When FePt3Ni8 (P2/m) is calculated with AM05, the D(E) averaged from about 0.4 eV below to about 0.4 eV above EF is 1.351 states/eV per atom, the degree of spin polarisation around EF is -48.89 % and the largest atomic spin magnetic moment is 2.921 Bohr magnetons.

When neutral antisite cobalt on the palladium sublattice in TiCoPdGa (I-4m2) (32-site supercell) is calculated with HSE06 (remark: doubtful: the average over energy may be far from the value at the Fermi level itself, and can even change the other way), the D(E) averaged from about 0.4 eV below to about 0.4 eV above EF is 0.218 states/eV per atom.

When Cs2Ga2AsPO (Cm) is calculated with r²SCANh (remark: doubtful: it includes the strain energy of another functional's geometry), the mixing enthalpy with respect to C2/m Cs2Ga2As2O and C2/m Cs2Ga2P2O is 3.254 meV per atom.

We ran HSE06 on the Ac2S2Te(11-20) surface (P-3m1) (4.8 Å thin film) and found that its theoretical minimum vertical band gap is 2.976 eV.

When a neutral Te vacancy (next to 2 Cd, 1 Hg and 1 Zn) in Cd3HgZn2Te6 (Pm) (24-atom cell, from the pure elements) is calculated with GGA-PBEsol, the E_form is 1.98 eV.

We ran r²SCAN on a neutral Sc vacancy (8-fold site) in Sc4IrCu2Zn (R-3m) (32-atom cell) and found that its D(E) averaged from about 0.4 eV below to about 0.4 eV above EF is 0.644 states/eV per atom.

We ran PBEsol+DMFT on RuCoCuAl (F-43m) and found that its highest long-lived on-site d-electron moment in the paramagnetic (PM) phase is 0.627 Bohr magnetons, its largest equal-time local magnetic moment of any d shell is 1.514 Bohr magnetons and its quasiparticle mass enhancement is 1.660.

We ran MS-PBEl on the Pd3In(0001) surface (P63/mmc) (20.4 Å thin film) and found that its D(E) averaged from about 0.2 eV below to about 0.2 eV above EF is 0.868 states/eV per atom.

We ran optB88-vdW on the Mg2ZrIr3(010) surface (Cmmm) (20.1 Å thin film) (remark: doubtful: it includes the strain energy of another functional's geometry) and found that its surface energy per unit area is 2.20 J m-2.

We ran HSE06 on the KScO2(11-20) surface (P63/mmc) (8.0 Å thin film) and found that its ionization potential is 4.06 eV.

We ran r²SCAN on the GaAl3N2P2(11-20) surface (P3m1) (7.0 Å thin film) and found that its ⟨dNN⟩ is 2.014 Å, its film thickness (nucleus to nucleus) is 6.375 Å and its shortest nearest-neighbor distance is 1.790 Å.

We ran HSE06 on the YbAl2Si2(11-20) surface (P-3m1) (4.1 Å thin film) (remark: doubtful: it includes the strain energy of another functional's geometry) and found that its surface energy per unit area is 1.01 J m-2.

We ran r²SCAN on a neutral Ag-on-Pt antisite (next to 3 Ag and 9 Pt) in Pt3Ag (C2/m) (36-atom cell) and found that its mean outward displacement of first-shell atoms from the defect site is 0.008 Å and its displacement d_max of the most displaced host atom is 0.029 Å.

When the Sr3InAlSi2(010) surface (Imm2) (7.2 Å thin film) is calculated with r²SCAN, the ⟨dNN⟩ is 2.869 Å, the film thickness (nucleus to nucleus) is 5.544 Å and the shortest nearest-neighbor distance is 2.474 Å.

We ran HSE06 on TaMo2C2 (C2/m) and found that its volume is 11.8 Å³/atom.

When a neutral As vacancy (site 2 of 2) in Ca8As5S (I-4) (28-atom cell) is calculated with r²SCAN+rVV10, the D(E) averaged from about 0.4 eV below to about 0.4 eV above EF is 0.102 states/eV per atom.

We ran vdW-DF2 on the (11-20) surface of layered LiRhO2 (R-3m) (7.6 Å film) and found that its work function φ is 4.59 eV.

When the (10-10) surface of Sc6ZnBi2 (P-62m) (13.5 Å film) is calculated with SevenNet-l3i5 (machine-learned potential), the surface energy per unit area is 0.65 J m-2.

We ran r²SCAN on the Ni3InAl2(101) surface (P4/mmm) (11.1 Å thin film) and found that its D(E) averaged from about 0.2 eV below to about 0.2 eV above EF is 0.488 states/eV per atom.

When NbZn15Se16 (I-43m) is calculated with PBEsol+U (remark: doubtful), the largest atomic spin magnetic moment is 0.809 Bohr magnetons.

We ran r²SCAN on Ni5Cu (P4/mmm) and found that its volume is 10.7 Å³/atom.

When Co2Ni3As2 (Ibam) is calculated with LDA, the D(E) averaged from about 0.4 eV below to about 0.4 eV above EF is 0.892 states/eV per atom.

When the Sc5Ni4Zn(110) surface (P4/mmm) (6.7 Å thin film) is calculated with r²SCAN, the ⟨dNN⟩ is 2.642 Å, the film thickness (nucleus to nucleus) is 4.625 Å and the shortest nearest-neighbor distance is 2.506 Å.

When cadmium substituting for lithium in lithium cuprate (Li2CuO2) (C2/m) (1/12 substitution) is calculated with r²SCAN (remark: doubtful), the theoretical maximum gap around the Fermi energy is 0.634 eV.

We ran PET-OMat-S (machine-learned potential) on Fe2PtNi (I-4m2) and found that its bulk modulus B0 is 177 GPa.

We ran AM05 on neutral antisite gallium on the yttrium sublattice in YZn6Ga2 (P4/mmm) (36-site supercell) and found that its D(E) averaged from about 0.4 eV below to about 0.4 eV above EF is 0.269 states/eV per atom.

We ran GGA-PBEsol on the (11-20) surface of La2Ag2SiSn (P3m1) (9.3 Å film) (remark: doubtful) and found that its D(E) averaged from about 0.2 eV below to about 0.2 eV above EF is 0.438 states/eV per atom.

When neutral antisite nickel on the gold sublattice in Ni3Au2CuSn6 (P-31m) (relative to the pure elements, supercell of 36 atoms) is calculated with HSE06 (remark: doubtful: it includes the strain energy of another functional's geometry), the E_form is -0.04 eV.

We ran GGA-PBEsol on a neutral Mo vacancy (site 4 of 4) in Nb2Mo3 (P4/mmm) (40-atom cell) and found that its D(E) averaged from about 0.4 eV below to about 0.4 eV above EF is 0.686 states/eV per atom.

We ran r²SCAN on Y5CuGa4 (P4/mmm) and found that its theoretical bandgap is 0.00 eV.

We ran HSE06 on KNbO3 (P4mm) and found that its lattice parameter a is 3.955 Å and its c-axis lattice parameter is 4.142 Å. Experimentally, it has a = 3.997, c = 4.063 Å (tetragonal).

When selenium substituting for arsenic in InB2P2As (P3m1) (1/4 substitution) is calculated with optB88-vdW (remark: doubtful: it includes the strain energy of another functional's geometry), the energy of substitution is 1.05 eV.